compound, symmetry, system, functional, remark, surface energy [J/m2]
Zn4S2SeTe, Cm, "(010) surface, 4.0 Å film", DFT (PBE), -, 0.22
(11-20)-oriented HfWN2 surface, No. 187, 5.5-Å-thick slab, DFT (PBE), -, 0.74
(111)-oriented L12 Pt3Zn surface, -, 6.7-Å-thick slab, optB88-vdW, doubtful: it includes the strain energy of another functional's geometry, 1.71
In2CS, P3m1, "(11-20) surface, 3.8 Å film", DFT-LDA, doubtful: it includes the strain energy of another functional's geometry, 0.80
(001)-oriented arsenopyrite iron arsenic sulfide surface, -, 5.3-Å-thick slab, LAK, doubtful: it includes the strain energy of another functional's geometry, 0.87
(110)-oriented CaHfIrZn surface, No. 216, 4.7-Å-thick slab, PET-MAD-S 1.6 (machine-learned potential), -, 0.77
(0001)-oriented NaBi3 surface, No. 194, 11.2-Å-thick slab, PBE+D3(BJ), doubtful: it includes the strain energy of another functional's geometry, 0.51
(100)-oriented magnesium tantalate surface, No. 136, 4.8-Å-thick slab, MACE-MPA-0 (machine-learned potential), -, 0.96
(11-20)-oriented lithium bismuthate surface, No. 167, 5.5-Å-thick slab, PET-MAD-S 1.6 (machine-learned potential), -, 1.11
GeSn2N4, P21/m, "(010) surface, 5.0 Å film", RPBE, doubtful: it includes the strain energy of another functional's geometry, 1.29
(110)-oriented triiron aluminide surface, No. 225, 8.1-Å-thick slab, WC, doubtful: it includes the strain energy of another functional's geometry, 2.45
(010)-oriented IrPd2 surface, No. 65, 17.4-Å-thick slab, DFT (PBE), -, 2.44
(11-20)-oriented GeSiCSn surface, No. 156, 7.4-Å-thick slab, SevenNet-0 (machine-learned potential), -, 0.66
(11-20)-oriented Si2CGe surface, No. 160, 10.0-Å-thick slab, DFT (PBE), doubtful: it includes the strain energy of another functional's geometry, 0.26
(11-20)-oriented Nb2CN surface, No. 156, 6.6-Å-thick slab, vdW-DF-C09, doubtful: it includes the strain energy of another functional's geometry, 1.93
(100)-oriented Ag2CuSn surface, No. 31, 9.2-Å-thick slab, optB88-vdW, doubtful: it includes the strain energy of another functional's geometry, 0.81